DFT results

formula; symmetry; functional; Reuss bulk modulus K_R at room temperature (r2SCAN) [GPa]; observed
NaCl-type yttrium antimonide; -; r²SCAN, Reuss's bound at 300 K; 61.7; bulk modulus = 58 GPa
Nb3AlC2; P63/mmc; r²SCAN, Reuss's bound at 300 K; 204.0; -